DFT results

1. Cs2PSe5 in P-1: HSE06 with spin-orbit coupling where it matters, averaged at 300 K avg. m_h* at the HSE06 level 2.48 m_e
2. AgGaS3Zn in I-42d, carriers: holes: HSE06 with spin-orbit coupling where it matters, averaged at 300 K, over all directions avg. m_h* at the HSE06 level 1.35 m_e
3. MgCd2S3 in Cmc21: HSE06 with spin-orbit coupling where it matters, averaged at 300 K, over all directions avg. m_h* at the HSE06 level 1.52 m_e
4. AsPSiZn in Cc: HSE06 with spin-orbit coupling where it matters, averaged at 300 K, over all directions avg. m_h* at the HSE06 level 0.372 m_e
5. KO3Pd2 in R-3m: HSE06 with spin-orbit coupling where it matters, averaged at 300 K, over all directions avg. m_h* at the HSE06 level 1.46 m_e
6. CsIn5S8 in C2/m: HSE06 with spin-orbit coupling where it matters, averaged at 300 K, over all directions avg. m_h* at the HSE06 level 1.31 m_e
7. Al3CuP2Se2 in P-4m2: HSE06 with spin-orbit coupling where it matters, averaged at 300 K, over all directions avg. m_h* at the HSE06 level 1.07 m_e
8. SrIn2O4 in Pnma: HSE06 with spin-orbit coupling where it matters, averaged at 300 K, over all directions avg. m_h* at the HSE06 level 3.36 m_e
9. O3SrZn2 in Cmc21: HSE06 with spin-orbit coupling where it matters, averaged at 300 K, over all directions avg. m_h* at the HSE06 level 2.03 m_e
10. CdZnSi2P4 in I-4: HSE06 with spin-orbit coupling where it matters, averaged at 300 K, over all directions avg. m_h* at the HSE06 level 0.58 m_e
11. In2S2Te in I41md: HSE06 with spin-orbit coupling where it matters, averaged at 300 K, over all directions avg. m_h* at the HSE06 level 2.01 m_e